Calculated properties

We ran r2SCAN ΔSCF on a Zn atom (neighbours O at 1.86, 1.93 and 1.96 Å; nearest metal In at 2.98 Å; 3.28 Å from the defect) at interstitial H (charge +1; as a hydroxyl; nearest metals Ga at 2.4 Å, Zn at 2.6 Å, In at 2.7 Å, Ga at 3.2 Å and Zn at 3.3 Å) in amorphous InGaZnO4 with a low mass density of 4.75 g cm⁻³ (remark: not checked against measurements; a learned potential made the glass; includes a lasting rearrangement of the glass; without the cell's charged background, about 0.2 eV higher per unit of positive charge) and found that its Zn 2p XPS binding energy shift vs. the mean over Zn atoms in the defect-free film is 0.56 eV. We ran LAK ΔSCF on r2SCAN geometries on a Zn atom (neighbours O at 1.95, 1.96, 1.97 and 2.05 Å; nearest metal Zn at 3.03 Å) in amorphous oxide of In and Zn in the atomic ratio 1:1 (quenched sample no. 7, free of defects) (remark: not checked against measurements; a learned potential made the glass) and found that its Zn 2p XPS binding energy shift vs. the mean over Zn atoms in the defect-free film is -0.02 eV. We ran r2SCAN ΔSCF on a Zn atom (neighbours O at 1.90, 1.95, 1.97 and 2.04 Å; nearest metal Zn at 2.68 Å) in amorphous In-Zn oxide (In:Zn = 1:5) (defect-free, quenched sample 6) (remark: not checked against measurements; a learned potential made the glass) and found that its Zn 2p XPS binding energy shift vs. the mean over Zn atoms in the defect-free film is -0.21 eV. We ran HSE06 ΔSCF on r2SCAN geometries on a Zn atom (neighbours O at 1.93, 1.95, 2.08, 2.20 and 2.39 Å; nearest metal Zn at 2.95 Å; 2.58 Å from the defect) at interstitial H (charge +1; as a hydroxyl; nearest metals Zn at 2.6 Å, Ga at 2.8 Å, In at 2.8 Å, In at 2.8 Å and Ga at 2.9 Å) in amorphous phase of In-Ga-Zn-O with 2:1:3 cation stoichiometry (remark: not checked against measurements; a learned potential made the glass; includes a lasting rearrangement of the glass; without the cell's charged background, about 0.2 eV higher per unit of positive charge) and found that its Zn 2p XPS binding energy shift vs. the mean over Zn atoms in the defect-free film is 0.00 eV. When a Zn atom (neighbours O at 2.00, 2.01, 2.09 and 2.21 Å; H at 1.71 Å; nearest metal Zn at 2.85 Å; 1.71 Å from the defect) at interstitial H (charge -1; as H on metal; nearest metals Zn at 1.7 Å, In at 1.9 Å, Zn at 2.2 Å, Zn at 3.3 Å and Zn at 3.3 Å) in amorphous In-Ga-Zn oxide (In:Ga:Zn = 5:1:6) is calculated with LAK ΔSCF on r2SCAN geometries (remark: not checked against measurements; a learned potential made the glass; usually not the lowest form at this charge; without the cell's charged background, about 0.2 eV higher per unit of positive charge), the Zn 2p XPS binding energy shift vs. the mean over Zn atoms in the defect-free film is 0.02 eV.